DFT (r2SCAN) predicts that GeWS$_{2}$Se$_{2}$ [C2/m, monoclinic] (remark: doubtful: it includes the strain energy of another functional's geometry) has a ΔE$_{f}$ of -0.3 eV/atom.
DFT-PBEsol gives hexagonal La$_{2}$O$_{3}$ (uniaxial strain ∥ [11$\bar{2}$0]: -2%) a hole effective mass m$_{h}$* harmonically averaged over directions of 1.353 m₀, an energy difference ΔE with respect to the unstrained lattice of 1.956 meV atom⁻¹ and a stress along the uniaxial loading direction (positive for tension) of -1.930 GPa.